Computed values

Calculations on Sb(B) in cubic BAs (lowest-energy structure taken separately for each charge) with HSE06 (remark: not checked against measurements) yield a relaxation volume in charge state 0 of 24.6 Å3, a strain derivative of the formation energy in charge state 0 under tensile biaxial strain in the (001) plane of -340 meV/%, a minimum ∂E_form/∂ε over orientations, uniaxial tension along [110] with lateral relaxation, charge state 0 of -199 meV/% and a maximum ∂E_form/∂ε over orientations, uniaxial tension along [110] with lateral relaxation, charge state 0 of -135 meV/%.
Calculations on the O(F)–O(F) complex in fluorite CaF2 (lowest-energy structure taken separately for each charge) with HSE06 (remark: not checked against measurements) yield a relaxation volume in charge state 0 of 3.7 Å3, a min. slope of formation energy vs. (001) biaxial tensile strain across orientational variants of the defect, charge 0 of -124 meV/%, a (dE_f/dε_∥)_max over orientations, (001) biaxial strain, tension positive, q = 0 of 19 meV/%, a minimum ∂E_form/∂ε over orientations, uniaxial tension along [110] with lateral relaxation, charge state 0 of -65 meV/% and a maximum ∂E_form/∂ε over orientations, uniaxial tension along [110] with lateral relaxation, charge state 0 of 5 meV/%.
Calculations on N on O's site next to N on O's site in cubic Y2O3 in Ia-3 (in its lowest form at each charge) with r²SCAN (remark: depends on the cell's size; not checked against measurements) yield a relaxation volume for q = +4, EF at the VBM of 14.6 Å3, a relaxation volume in charge state +4 with the Fermi level at the conduction band minimum of 32.0 Å3, a lower bound over defect orientations of the formation energy change per unit tensile biaxial strain in the (001) plane, charge +4, Fermi level at VBM of -193 meV/%, a largest (most positive) strain derivative of the formation energy among defect orientations, (001) biaxial tension, charge state +4, Fermi level at the valence band maximum of -98 meV/%, a lowest slope of formation energy vs. tensile strain among defect orientations, uniaxial stress along [110], charge +4, Fermi level at the valence band maximum of -116 meV/% and a maximum strain derivative of the defect formation energy over orientations, uniaxial tension along [110], charge state +4, Fermi level at the VBM of 3 meV/%.
Calculations on Si on Hf's site next to Ta on Hf's site in monoclinic HfO2 in P21/c (in its lowest form at each charge) with DD-r2SCAN (remark: not checked against measurements) yield a relaxation volume for q = -1, EF at the VBM of 6.8 Å3, a relaxation volume in charge state -1 with the Fermi level at the conduction band minimum of 5.6 Å3, a linear strain dependence of the formation energy under in-plane biaxial tension on (001), defect charge -1, Fermi level pinned at the valence band edge of 25 meV/% and a rate of change of formation energy with axial tensile strain, stress applied along [100] only, charge -1, electron chemical potential at the valence band maximum of -128 meV/%.
With HSE06, we obtain for the Li(i)–Li(Ga) complex in wurtzite GaN (lowest-energy structure taken separately for each charge) (remark: not checked against measurements) a relaxation volume for q = +1, EF at the VBM of 7.3 Å3, a relaxation volume in charge state +1 with the Fermi level at the conduction band minimum of 13.4 Å3, a linear strain dependence of the formation energy under in-plane biaxial tension on (001), defect charge +1, Fermi level pinned at the valence band edge of -185 meV/%, a lowest slope of formation energy vs. tensile strain among defect orientations, uniaxial stress along [100], charge +1, Fermi level at the valence band maximum of -67 meV/% and a maximum strain derivative of the defect formation energy over orientations, uniaxial tension along [100], charge state +1, Fermi level at the VBM of -61 meV/%.
Calculations on the O(C)–Be(C) complex in cubic diamond (C) (lowest-energy structure taken separately for each charge) with r²SCAN yield a relaxation volume for q = -1, EF at the VBM of 5.7 Å3, a relaxation volume in charge state -1 with the Fermi level at the conduction band minimum of 4.8 Å3, a lower bound over defect orientations of the formation energy change per unit tensile biaxial strain in the (001) plane, charge -1, Fermi level at VBM of -316 meV/%, a largest (most positive) strain derivative of the formation energy among defect orientations, (001) biaxial tension, charge state -1, Fermi level at the valence band maximum of -220 meV/%, a lowest slope of formation energy vs. tensile strain among defect orientations, uniaxial stress along [110], charge -1, Fermi level at the valence band maximum of -249 meV/% and a maximum strain derivative of the defect formation energy over orientations, uniaxial tension along [110], charge state -1, Fermi level at the VBM of -63 meV/%.
Calculations on the W(Hf)–Mg(Hf) complex in ordered Hf0.5Zr0.5O2 in Pc (atomically ordered alloy, global-minimum geometry for each charge state q) with DD-r2SCAN (remark: not checked against measurements) yield a relaxation volume for q = -2, EF at the VBM of -0.2 Å3 and a relaxation volume in charge state -2 with the Fermi level at the conduction band minimum of -4.5 Å3.
Calculations on the Ga(Si)–Ga(Si) complex in 4H-SiC (lowest-energy structure taken separately for each charge) with r²SCAN (remark: the spin is unsure; not checked against measurements) yield a relaxation volume in charge state 0 of 8.2 Å3, a strain derivative of the formation energy in charge state 0 under tensile biaxial strain in the (001) plane of -137 meV/%, a minimum ∂E_form/∂ε over orientations, uniaxial tension along [100] with lateral relaxation, charge state 0 of -110 meV/% and a maximum ∂E_form/∂ε over orientations, uniaxial tension along [100] with lateral relaxation, charge state 0 of 56 meV/%.
Calculations on the V(Sb)–Ga(Sb) complex in zinc-blende GaSb in F-43m (lowest-energy structure taken separately for each charge) with HSE06 (remark: not checked against measurements) yield a relaxation volume in charge state 0 of -21.3 Å3, a min. slope of formation energy vs. (001) biaxial tensile strain across orientational variants of the defect, charge 0 of 41 meV/%, a (dE_f/dε_∥)_max over orientations, (001) biaxial strain, tension positive, q = 0 of 126 meV/%, a minimum ∂E_form/∂ε over orientations, uniaxial tension along [110] with lateral relaxation, charge state 0 of -15 meV/% and a maximum ∂E_form/∂ε over orientations, uniaxial tension along [110] with lateral relaxation, charge state 0 of 137 meV/%.
Calculations on the Si(Ga)–Li(Ga) complex in monoclinic Ga2O3 (lowest-energy structure taken separately for each charge) with HSE06 (remark: not checked against measurements) yield a relaxation volume for q = +1, EF at the VBM of -2.2 Å3 and a relaxation volume in charge state +1 with the Fermi level at the conduction band minimum of 5.2 Å3.
Calculations on the Ge(Al)–F(O) complex in corundum (Al2O3) (lowest-energy structure taken separately for each charge) with HSE06 (remark: the pair may not be bound; not checked against measurements) yield a relaxation volume for q = +2, EF at the VBM of 4.6 Å3, a relaxation volume in charge state +2 with the Fermi level at the conduction band minimum of 21.0 Å3, a linear strain dependence of the formation energy under in-plane biaxial tension on (001), defect charge +2, Fermi level pinned at the valence band edge of 49 meV/%, a lowest slope of formation energy vs. tensile strain among defect orientations, uniaxial stress along [100], charge +2, Fermi level at the valence band maximum of -16 meV/% and a maximum strain derivative of the defect formation energy over orientations, uniaxial tension along [100], charge state +2, Fermi level at the VBM of 40 meV/%.
Calculations on interstitial O (O(i)) diffusion in W2C in P-31m (highest TS for 2D diffusion in the (001) plane, O coordination: 6 W + 2 C) with r²SCAN (remark: rough, from a coarse k-mesh) yield a trace of the relaxation volume tensor of 6.9 Å3.
With HSE06, we obtain for the V(Si)–Ti(Hf) complex in HfSiO4 in I41/amd (lowest-energy structure taken separately for each charge) (remark: not checked against measurements) a relaxation volume for q = -1, EF at the VBM of 2.9 Å3 and a relaxation volume in charge state -1 with the Fermi level at the conduction band minimum of -1.0 Å3.
Calculations on Al on Sn's site next to Ta on Sn's site in rutile SnO2 in P42/mnm (in its lowest form at each charge) with DD-r2SCAN (remark: not checked against measurements) yield a relaxation volume for q = +1, EF at the VBM of -8.2 Å3 and a relaxation volume in charge state +1 with the Fermi level at the conduction band minimum of 0.5 Å3.
With r²SCAN, we obtain for Au(i) in zinc-blende GaP (in the lowest-lying minimum on its diffusion path) (remark: a rival form or path lies close; not checked against measurements) a relaxation volume for q = +1, EF at the VBM of 24.3 Å3 and a relaxation volume in charge state +1 with the Fermi level at the conduction band minimum of 21.2 Å3.
With DD-r2SCAN, we obtain for the V(Al)–O(As) complex in zinc-blende AlAs (lowest-energy structure taken separately for each charge) (remark: not checked against measurements) a relaxation volume for q = -1, EF at the VBM of -31.8 Å3, a relaxation volume in charge state -1 with the Fermi level at the conduction band minimum of -28.8 Å3, a lower bound over defect orientations of the formation energy change per unit tensile biaxial strain in the (001) plane, charge -1, Fermi level at VBM of 130 meV/%, a largest (most positive) strain derivative of the formation energy among defect orientations, (001) biaxial tension, charge state -1, Fermi level at the valence band maximum of 179 meV/%, a lowest slope of formation energy vs. tensile strain among defect orientations, uniaxial stress along [110], charge -1, Fermi level at the valence band maximum of 35 meV/% and a maximum strain derivative of the defect formation energy over orientations, uniaxial tension along [110], charge state -1, Fermi level at the VBM of 141 meV/%.
Calculations on He(i) in TiAlN2 in I41/amd (another low-energy site, He with 1 Al and 2 N neighbors, 0.95 Å from the nearest ideal Al lattice position) with r²SCAN (remark: rough, from a coarse k-mesh) yield a trace of the relaxation volume tensor of 8.0 Å3.
Calculations on the H(i)–Al(Si) complex in zircon-type ZrSiO4 (lowest-energy structure taken separately for each charge) with HSEsol (remark: not checked against measurements) yield a relaxation volume for q = +1, EF at the VBM of 5.7 Å3 and a relaxation volume in charge state +1 with the Fermi level at the conduction band minimum of 9.8 Å3.
With DD-r2SCAN, we obtain for the H(i)–Sr(La) complex in rhombohedral LaAlO3 in R-3c (lowest-energy structure taken separately for each charge) (remark: rough, as the host's stress is far from linear; depends on the cell's size; not checked against measurements) a relaxation volume in charge state 0 of 2.9 Å3, a strain derivative of the formation energy in charge state 0 under tensile biaxial strain in the (001) plane of 53 meV/%, a minimum ∂E_form/∂ε over orientations, uniaxial tension along [100] with lateral relaxation, charge state 0 of 6 meV/% and a maximum ∂E_form/∂ε over orientations, uniaxial tension along [100] with lateral relaxation, charge state 0 of 18 meV/%.
With HSE06, we obtain for Pt(Ga) in CuAu-I ordered In0.5Ga0.5As (atomically ordered alloy, global-minimum geometry for each charge state q) (remark: not checked against measurements) a relaxation volume for q = -1, EF at the VBM of -3.6 Å3, a relaxation volume in charge state -1 with the Fermi level at the conduction band minimum of -20.2 Å3, a linear strain dependence of the formation energy under in-plane biaxial tension on (001), defect charge -1, Fermi level pinned at the valence band edge of -83 meV/% and a uniaxial-stress strain coefficient of the formation energy along [100], indexed in the tetragonal cell, tensile strain positive, q = -1, Fermi energy at the valence-band edge of -41 meV/%.
With r²SCAN, we obtain for P on In's site next to S on P's site in zinc-blende InP in F-43m (in its lowest form at each charge) a relaxation volume for q = +1, EF at the VBM of -5.5 Å3, a relaxation volume in charge state +1 with the Fermi level at the conduction band minimum of 8.2 Å3, a linear strain dependence of the formation energy under in-plane biaxial tension on (001), defect charge +1, Fermi level pinned at the valence band edge of 21 meV/%, a lowest slope of formation energy vs. tensile strain among defect orientations, uniaxial stress along [110], charge +1, Fermi level at the valence band maximum of -46 meV/% and a maximum strain derivative of the defect formation energy over orientations, uniaxial tension along [110], charge state +1, Fermi level at the VBM of 68 meV/%.
Calculations on the V_W–S complex in WC in P-6m2 (nearest neighbors of S: 2 C) with r²SCAN (remark: rough, from a coarse k-mesh) yield a trace of the relaxation volume tensor of 2.5 Å3.
With r²SCAN, we obtain for the V_Si–S complex in Ti5Si3 in P63/mcm (S adjacent to 9 Ti and 2 Si) (remark: rough, from a coarse k-mesh) a trace of the relaxation volume tensor of -3.7 Å3.
With r²SCAN, we obtain for C(i) in Ta5N6 in P63/mcm (ground-state configuration, C kicks out N and occupies its site, 1 N neighbours, host N off lattice sites) (remark: the real crystal is probably full of vacancies, unlike this ideal one; rough, from a coarse k-mesh) a trace of the relaxation volume tensor of 7.1 Å3.